{"compound": "VOBr₂", "space_group": "Immm", "method": "r²SCAN+D3(BJ)", "largest spin moment on one atom [μB]": 0.906}
{"compound": "Zr₂Ta₂Rh", "space_group": "I4/mmm", "system": "(110) facet, t_film = 4.7 Å", "method": "BEEF-vdW", "theoretical band gap [eV]": 0.00}
{"compound": "Mn₂Pd₃", "space_group": "I4/mmm", "system": "(001) facet, t_film = 15.5 Å", "method": "DFT (LDA)", "remark": "not the ground state", "density of states within about 0.2 eV of the Fermi level [states/eV per atom]": 0.557, "spin polarisation near the Fermi level [%]": -25.46, "largest spin moment on one atom [μB]": 3.773}
{"compound": "SrCaGe", "space_group": "P4/nmm", "system": "(100) facet, t_film = 12.2 Å", "method": "MACE-MPA-0 (machine-learned potential)", "surface energy [J/m2]": 0.54}
{"compound": "Rh5Ni2", "space_group": "I4/mmm", "system": "neutral Ni vacancy, 35-atom cell", "method": "DFT (PBEsol)", "density of states within about 0.4 eV of the Fermi level [states/eV per atom]": 1.550, "spin polarisation near the Fermi level [%]": -8.59, "net spin moment of the cell [μB]": 5.088, "largest spin moment on one atom [μB]": 0.520}
{"compound": "CaYRh₂", "space_group": "P4/mmm", "system": "(110) facet, t_film = 9.5 Å", "method": "DFT (PBEsol)", "theoretical band gap [eV]": 0.00}
{"compound": "HfZrRuRh", "space_group": "F4̄3m", "system": "(110) facet, t_film = 6.9 Å", "method": "hybrid DFT (HSE06)", "remark": "doubtful: it includes the strain energy of another functional's geometry", "surface energy [J/m2]": 1.86}
{"compound": "VTi₃C₃N", "space_group": "R3m", "system": "(112̄0) facet, t_film = 7.5 Å", "method": "vdW-DF-cx", "remark": "doubtful: it includes the strain energy of another functional's geometry", "surface energy [J/m2]": 3.73}
{"compound": "La2Pd3AgP4", "space_group": "C222", "system": "Pt substituting for Pd (4-fold site), 1 in 9", "method": "r²SCAN+SOC", "remark": "doubtful: it includes the strain energy of another functional's geometry", "substitution energy [eV]": 0.14}
{"compound": "YRhPt", "space_group": "Imma", "system": "neutral platinum antisite on the yttrium site (Pt_Y), simulation box of 36 atoms", "method": "DFT (PBEsol)", "remark": "doubtful: it relaxed to a cell whose proportions differ from the given one's by over 8%", "density of states within about 0.4 eV of the Fermi level [states/eV per atom]": 0.730}
{"compound": "bixbyite La₂O₃", "method": "DFT (r2SCAN)", "theoretical widest gap near the Fermi level [eV]": 3.880, "theoretical gap between filled and empty levels [eV]": 3.880, "experiment": "La2O3 (C-form, Ia-3): optical gap = 5.6 eV (film, onset of strong absorption, UV absorption edge)"}
{"compound": "CoSeBr", "space_group": "Pmmn", "system": "two-dimensional structure, 2-layer", "method": "r²SCAN+rVV10", "magnetic moment [μB/atom]": 0.03}
{"compound": "Sb6SeTe8", "space_group": "C2/m", "method": "PBEsol+D3(BJ)", "theoretical band gap [eV]": 0.00}
{"compound": "W2RuCuAl4", "space_group": "Pmm2", "system": "neutral Cu-on-W antisite (14-fold site), 32-atom cell", "method": "r²SCAN+SOC", "density of states within about 0.4 eV of the Fermi level [states/eV per atom]": 0.420}
{"compound": "CaLaPdAu", "space_group": "F-43m", "system": "(110) surface, 7.6 Å film", "method": "rMS-RPBEl", "density of states within about 0.2 eV of the Fermi level [states/eV per atom]": 0.727}
{"compound": "Ca2Pd2Cu", "system": "(100) film, about 7 Å thick (on the ordered crystal's own axes), with Sr for the outermost Ca", "method": "DFT (r2SCAN)", "density of states within about 0.2 eV of the Fermi level [states/eV per atom]": 0.366}
{"compound": "Ca₂ZnO₃", "space_group": "Cmc2₁", "system": "(110) facet, t_film = 11.2 Å", "method": "HSE12s", "remark": "doubtful: the cells may differ in a second way, such as a distortion that only some of them made, so their differences needn't come from the stated change", "theoretical smallest direct gap [eV]": 3.238}
{"compound": "BaSnS₃", "space_group": "Pnma", "system": "(010) facet, t_film = 5.9 Å", "method": "hybrid DFT (HSE06)", "theoretical band gap [eV]": 2.88}
{"compound": "GaAlSe₃", "space_group": "R3c", "system": "neutral gallium antisite on the aluminum site (Ga_Al), simulation box of 30 atoms", "method": "r²SCAN+D4", "theoretical widest gap near the Fermi level [eV]": 0.428, "theoretical gap between filled and empty levels [eV]": 0.428}
{"compound": "Pd₈Au₂Te", "space_group": "C2/m", "system": "(100) facet, t_film = 20.6 Å", "method": "MGGAC", "density of states within about 0.2 eV of the Fermi level [states/eV per atom]": 0.660}
{"compound": "CaAlB3O7", "space_group": "Cmme", "system": "Ge substituting for Al, 1 in 4", "method": "DFT (r2SCAN)", "net spin moment of the cell [μB]": 1, "largest spin moment on one atom [μB]": 0.276}
{"compound": "Rb₃TaS₂Se₂", "space_group": "Fmm2", "system": "arsenic at the sulfur position (As_S), x_As = 12.5%", "method": "DFT (r2SCAN)", "net spin moment of the cell [μB]": 1, "largest spin moment on one atom [μB]": 0.377}
{"compound": "PtSSe", "system": "iodine at the selenium position (I_Se) in a sheet, substituted fraction x = 1/12", "method": "hybrid DFT (HSE06)", "remark": "doubtful: a missing or small moment may come from starting with too little spin, or none", "theoretical widest gap near the Fermi level [eV]": 1.973, "theoretical gap between filled and empty levels [eV]": 0.000}
{"compound": "LiInS₂", "space_group": "Pna2₁", "system": "(100) facet, t_film = 6.9 Å", "method": "optB88-vdW", "remark": "doubtful: it includes the strain energy of another functional's geometry", "surface energy [J/m2]": 0.63}